Task: estimate the r²SCAN+rVV10 result for CrAg<sub>2</sub>Cs<sub>2</sub>S<sub>4</sub> (space group P4<sub>2</sub>/mcm, No. 132).
Answer: calculated least direct gap 0.82 eV

Task: estimate the r2SCAN result for Ba<sub>4</sub>LiSb<sub>3</sub>O<sub>12</sub> (space group Im-3m, No. 229).
Answer: calculated least direct gap 2.55 eV

Task: estimate the HSEsol result for rubidium indium diselenide (RbInSe<sub>2</sub>) (space group C2/c, No. 15).
Answer: calculated least direct gap 2.56 eV, density 4.52 g/cm³ and energy above competing phases -67 meV/atom

Q: What does r²SCAN+rVV10 give for Cu<sub>2</sub>Sr<sub>3</sub>O<sub>4</sub>I<sub>2</sub> (space group I4/mmm, No. 139)?
A: The calculated least direct gap is 0.65 eV.

Q: What does HSE06 give for GaTeCl (space group Pnnm)?
A: The calculated least direct gap is 3.17 eV.

Q: What does r²SCAN+U give for tungsten trifluoride (WF<sub>3</sub>) (space group R-3c, No. 167)?
A: The calculated least direct gap is 3.87 eV.

Task: estimate the r²SCAN+U result for Ba2NiNbO6 (space group R-3m).
Answer: calculated least direct gap 2.03 eV

Task: estimate the HSE06 result for BeCrO3H (space group P-3m1).
Answer: calculated least direct gap 4.21 eV

Task: estimate the r2SCAN result for AgNa<sub>2</sub>SbI<sub>6</sub> (space group R3, No. 146).
Answer: calculated least direct gap 2.26 eV

Task: estimate the HSE06 result for Hg<sub>3</sub>Cl<sub>2</sub> (space group I4/mmm, No. 139).
Answer: calculated least direct gap 2.44 eV

Q: What does HSE06+D3 give for boron iodide (BI<sub>3</sub>) (space group P6<sub>3</sub>/m, No. 176)?
A: The calculated least direct gap is 3.64 eV and the density is 4.47 g/cm³.
In experiments on BI3 (P63/m), the density is 3.96 g/cm³ (298 K).

Q: What does HSE06 give for TlRhSn2S6 (space group C2/m)?
A: The calculated least direct gap is 1.85 eV.

Q: What does r²SCANh give for Y<sub>2</sub>H<sub>4</sub>Te (space group P-3m1, No. 164)?
A: The calculated least direct gap is 1.26 eV, the density is 5.31 g/cm³ and the energy above competing phases is 181 meV/atom.

Q: What does HSE06 give for AgTaB<sub>2</sub>O<sub>6</sub> (space group R-3, No. 148)?
A: The calculated least direct gap is 4.91 eV, the density is 5.84 g/cm³ and the energy above competing phases is 30 meV/atom.

Task: estimate the HSE06 result for BiLiSe<sub>2</sub> (space group I4<sub>1</sub>/amd, No. 141).
Answer: calculated least direct gap 1.03 eV

Task: estimate the HSE06 result for Ba4TiSnO8 (space group Cmmm).
Answer: calculated least direct gap 4.81 eV